Computed values

Compound & Functional & Remark & Result \\
\hline
amorphous Hf$_{0.79}$Si$_{0.21}$O$_{1.797}$N$_{0.135}$ & r²SCAN+rVV10 & a learned potential made the glass & harmonic lattice specific heat C$_{V}$ at 100 K 0.123 J/g·K; harmonic lattice specific heat C$_{V}$ at 150 K 0.183 J/g·K; harmonic lattice specific heat C$_{V}$ at 200 K 0.231 J/g·K; harmonic lattice specific heat C$_{V}$ at 250 K 0.268 J/g·K; harmonic lattice specific heat C$_{V}$ at 300 K 0.297 J/g·K; harmonic lattice specific heat C$_{V}$ at 400 K 0.335 J/g·K \\
amorphous Al$_{0.58}$Si$_{0.42}$O$_{0.684}$N$_{0.684}$ & r²SCAN+rVV10 & a learned potential made the glass & harmonic lattice specific heat C$_{V}$ at 500 K 0.988 J/g·K; harmonic lattice specific heat C$_{V}$ at 600 K 1.05 J/g·K \\
amorphous 50ZnO–25HfO$_{2}$–25MgO (mol%) & r²SCAN+rVV10 & a learned potential made the glass & harmonic lattice specific heat C$_{V}$ at 500 K 0.492 J/g·K; harmonic lattice specific heat C$_{V}$ at 600 K 0.506 J/g·K \\
amorphous Ga$_{17}$Te$_{50}$S$_{33}$ & r²SCAN+rVV10 & a learned potential made the glass; the alloy has partly unmixed & harmonic lattice specific heat C$_{V}$ at 500 K 0.282 J/g·K; harmonic lattice specific heat C$_{V}$ at 600 K 0.284 J/g·K \\
Fe$_{45}$Co$_{28}$B$_{15}$Zr$_{12}$ glass & r2SCAN & a learned potential made the glass & harmonic lattice specific heat C$_{V}$ at 500 K 0.439 J/g·K; harmonic lattice specific heat C$_{V}$ at 600 K 0.446 J/g·K \\
amorphous Ti51Si35Ta14 oxide & r²SCAN+rVV10 & a learned potential made the glass & harmonic lattice specific heat C$_{V}$ at 500 K 0.694 J/g·K; harmonic lattice specific heat C$_{V}$ at 600 K 0.728 J/g·K \\
amorphous 74SnO$_{2}$–26ZnO (mol%) & r²SCAN+rVV10 & a learned potential made the glass & harmonic lattice specific heat C$_{V}$ at 500 K 0.462 J/g·K; harmonic lattice specific heat C$_{V}$ at 600 K 0.476 J/g·K \\
amorphous Si$_{64}$C$_{17}$N$_{11}$O$_{8}$ (ρ = 2.235 g/cm³) & r²SCAN+rVV10 & a learned potential made the glass & harmonic lattice specific heat C$_{V}$ at 100 K 0.246 J/g·K; harmonic lattice specific heat C$_{V}$ at 150 K 0.417 J/g·K; harmonic lattice specific heat C$_{V}$ at 200 K 0.557 J/g·K; harmonic lattice specific heat C$_{V}$ at 250 K 0.665 J/g·K; harmonic lattice specific heat C$_{V}$ at 300 K 0.749 J/g·K; harmonic lattice specific heat C$_{V}$ at 400 K 0.862 J/g·K \\
amorphous 47.9TiO$_{2}$–22.7Al$_{2}$O$_{3}$–29.4HfO$_{2}$ (mol%) & r²SCAN+rVV10 & a learned potential made the glass & harmonic lattice specific heat C$_{V}$ at 500 K 0.603 J/g·K; harmonic lattice specific heat C$_{V}$ at 600 K 0.629 J/g·K \\
amorphous AlO$_{0.75}$N$_{0.5}$ & r²SCAN+rVV10 & a learned potential made the glass & harmonic lattice specific heat C$_{V}$ at 100 K 0.200 J/g·K; harmonic lattice specific heat C$_{V}$ at 150 K 0.372 J/g·K; harmonic lattice specific heat C$_{V}$ at 200 K 0.531 J/g·K; harmonic lattice specific heat C$_{V}$ at 250 K 0.665 J/g·K; harmonic lattice specific heat C$_{V}$ at 300 K 0.771 J/g·K; harmonic lattice specific heat C$_{V}$ at 400 K 0.918 J/g·K \\
amorphous Si$_{0.95}$Zr$_{0.05}$ON$_{0.667}$ & r²SCAN+rVV10 & a learned potential made the glass; the cells have voids & harmonic lattice specific heat C$_{V}$ at 100 K 0.210 J/g·K; harmonic lattice specific heat C$_{V}$ at 150 K 0.355 J/g·K; harmonic lattice specific heat C$_{V}$ at 200 K 0.482 J/g·K; harmonic lattice specific heat C$_{V}$ at 250 K 0.591 J/g·K; harmonic lattice specific heat C$_{V}$ at 300 K 0.683 J/g·K; harmonic lattice specific heat C$_{V}$ at 400 K 0.823 J/g·K \\
amorphous Hf$_{0.89}$Al$_{0.11}$O$_{1.803}$N$_{0.095}$ & r²SCAN+rVV10 & a learned potential made the glass & harmonic lattice specific heat C$_{V}$ at 500 K 0.333 J/g·K; harmonic lattice specific heat C$_{V}$ at 600 K 0.345 J/g·K \\